LaIr3 [R-3m] by r2SCAN meta-GGA => cohesive energy 6.91 eV per atom
Ag3VO4 [C2/c] by r2SCAN+rVV10 => cohesive energy 4.50 eV per atom
Heusler GaNbNi2 by r2SCAN meta-GGA => cohesive energy 5.00 eV per atom
orpiment (arsenious sulfide), geometry: r2SCAN-rVV10 by diffusion Monte Carlo => cohesive energy 3.05 eV per atom; vs experiment: As2S3 (phase not stated): cohesive energy 3.32 eV per atom (heats of formation)
CsCl-type LuPd [Pm-3m] by r2SCAN meta-GGA => cohesive energy 5.14 eV per atom
hcp zinc metal by r2SCAN+rVV10 => cohesive energy 1.68 eV per atom; vs experiment: cohesive energy 31.25 kcal/mol (heat of atomisation at 298 K)
tetragonal barium metatitanate [P4mm] by r2SCAN meta-GGA => cohesive energy 6.44 eV per atom
tetragonal Cr5Si3 [I4/mcm], r2SCAN-optimized structure by RPA => cohesive energy 4.15 eV per atom
cubic EuF2 (europous fluoride) [Fm-3m] by r2SCAN+rVV10 => cohesive energy 5.52 eV per atom
trigonal PtSe2 (platinum(IV) selenide) [P-3m1] by r2SCAN+rVV10 => cohesive energy 4.28 eV per atom
tetragonal silver gallium disulfide by r2SCAN meta-GGA => cohesive energy 3.54 eV per atom
IrSe2 [Pnma] by r2SCAN+rVV10 => cohesive energy 4.75 eV per atom